Computed values

| crystal | space group | system | functional | remark | result |
|---|---|---|---|---|---|
| CdF<sub>2</sub> | Pnma | (010) in-plane biaxial strain of +1% | BEEF-vdW | doubtful | m<sub>h</sub>* (harmonic average over directions) 5.872 mₑ |
| Fe<sub>3</sub>CoPtNi<sub>7</sub> | Pmm2 | - | HSE06 hybrid DFT | - | computed band gap 0.00 eV |
| HHgOF | Pmn2<sub>1</sub> | using the HCdOF cell parameters | r²SCAN-L | - | computed E<sub>g</sub> (direct) 0.473 eV |
| Mn4Co3Ni | Amm2 | - | DFT (PBEsol) | - | crystallographic density D<sub>x</sub> 9.325 g/cm³; mean nearest-neighbor separation 2.342 Å; cell parameter a 3.843 Å; lattice constant b 2.393 Å; c lattice constant 17.63 Å; average distance from the Mn site to its first coordination shell 2.459 Å |
| Mn<sub>3</sub>Pb<sub>3</sub>Se<sub>5</sub>Te | P3m1 | - | MS0 | - | computed band gap 0.47 eV |
| Cu<sub>4</sub>AgGa | Cmmm | - | optB88-vdW | doubtful: it includes the strain energy of another functional's geometry | E<sub>form</sub> 0.03 eV/atom |
| V<sub>4</sub>ZnC<sub>2</sub>As | P-6m2 | -0.75% axial strain in the [11-20] direction | r²SCAN+D3(BJ)-ATM | - | V/N 11.7 Å3/atom |
| L12 ScIr3 | Pm-3m | at 2 GPa | PET-OMAD-S (machine-learned potential) | - | aggregate compressional wave velocity V<sub>P</sub> 4.866 km/s; v<sub>t</sub> (polycrystal) 2.628 km/s; Debye characteristic temperature from elastic data 356.9 K |
| HfZr3O8 | P-4m2 | - | DFT (PBEsol) | without LO-TO splitting | ω<sub>max</sub>(Γ) 651 1/cm |
| Li<sub>2</sub>AgAsSeS<sub>3</sub> | Cm | - | MACE-MPA-0 (machine-learned potential) | - | E<sub>form</sub> -0.57 eV/atom |
| MgBeZn<sub>2</sub>O<sub>4</sub> | I-42m | - | DFT (PBEsol) | - | cell parameter a 4.399 Å; c lattice constant 8.576 Å; crystallographic density D<sub>x</sub> 4.565 g/cm³; mean nearest-neighbor separation 1.784 Å |
| Ti4WMn5 | P4/mmm | - | optPBE-vdW | doubtful: it includes the strain energy of another functional's geometry | E<sub>form</sub> -0.27 eV/atom |